First-principles data

1. Ga6AlPAs6 (No. 160), neutral Cu interstitial (Cu(i)), 42-atom cell: r²SCAN largest host-atom relaxation distance 0.162 angstrom
2. Hf4ZrC4N (R3m), neutral N interstitial, 40-atom cell: r²SCAN largest host-atom relaxation distance 0.164 angstrom
3. Fe6Al2B (No. 189), neutral antisite Al on the Fe sublattice (AlFe) (14-fold site), 27-atom cell: r²SCAN largest host-atom relaxation distance 0.098 angstrom
4. La2PdSi3 (P6/mmm), neutral La interstitial, 24-atom cell: r²SCAN largest host-atom relaxation distance 0.625 angstrom
5. GaAsS3Se (P1), neutral He interstitial, 36-atom cell: r²SCAN largest host-atom relaxation distance 0.264 angstrom
6. Sc2Se (No. 164), neutral O interstitial (O(i)), 27-atom cell: r²SCAN largest host-atom relaxation distance 0.180 angstrom
7. In5GaP2Sb4 (No. 8), neutral Cu interstitial (Cu(i)), 24-atom cell: r²SCAN largest host-atom relaxation distance 0.204 angstrom
8. Y4CoGa3 (No. 25), neutral antisite Co on the Ga sublattice (CoGa) (site 2 of 3), 32-atom cell: r²SCAN largest host-atom relaxation distance 0.175 angstrom
9. ZrPdSi (Pnma), neutral Ag interstitial, 24-atom cell: r²SCAN largest host-atom relaxation distance 0.449 angstrom
10. SrAu3In3 (No. 59), neutral B interstitial (B(i)), 28-atom cell: r²SCAN largest host-atom relaxation distance 0.547 angstrom
11. Y6CSe5 (C2/m), neutral C interstitial, 36-atom cell: r²SCAN largest host-atom relaxation distance 0.670 angstrom
12. Y4AsTe3 (No. 65), neutral N interstitial (N(i)), 32-atom cell: r²SCAN largest host-atom relaxation distance 0.348 angstrom
13. ZnIn3AsSe4 (P1), neutral Se interstitial, 36-atom cell: HSE largest host-atom relaxation distance 1.586 angstrom
14. CsKSiH6 (No. 216), neutral K interstitial (K(i)), 72-atom cell: r²SCAN largest host-atom relaxation distance 0.193 angstrom
15. Hf4ZrS9Se (No. 156), neutral Hf interstitial (Hf(i)), 60-atom cell: r2SCAN+D3(BJ) largest host-atom relaxation distance 0.101 angstrom
16. YNi4Cu8 (No. 12), neutral H interstitial (H(i)), 26-atom cell: r²SCAN largest host-atom relaxation distance 0.089 angstrom
17. SrMg7Al5 (No. 8), neutral He interstitial (He(i)), 26-atom cell: r²SCAN largest host-atom relaxation distance 0.287 angstrom
18. Ga5AlN2P4 (Cm), neutral P-on-Ga antisite (site 1 of 5), 36-atom cell: r²SCAN largest host-atom relaxation distance 0.321 angstrom
19. PbBi3Fe3TiO12 (No. 1), neutral O-site vacancy (VO) (site 6 of 12), 40-atom cell: r²SCAN (remark: not the ground state) largest host-atom relaxation distance 0.226 angstrom
20. Pb2HfTiO6 (No. 8), neutral Pb interstitial (Pb(i)), 30-atom cell: r²SCAN (remark: doubtful: the cell, or its vacuum, may be too small for this result) largest host-atom relaxation distance 1.796 angstrom
21. NaSrRhF6 (P312), neutral F vacancy, 27-atom cell: HSE largest host-atom relaxation distance 0.361 angstrom
22. BaScAsO5 (No. 15), neutral Ba interstitial (Ba(i)), 32-atom cell: HSE largest host-atom relaxation distance 1.485 angstrom
23. Pd5HgAs (No. 123), neutral B interstitial (B(i)), 28-atom cell: r²SCAN largest host-atom relaxation distance 0.272 angstrom
24. MnTiF6 (manganese fluorotitanate) (No. 225), neutral He interstitial (He(i)), 32-atom cell: r²SCAN largest host-atom relaxation distance 0.006 angstrom